crystal & symmetry & system & theory & density of states N(E) averaged over approximately EF ± 0.4 eV [states/eV per atom] \\
\hline
V2WC3 & P-62c & on the lattice of V2WN3 & r²SCAN & 0.699 \\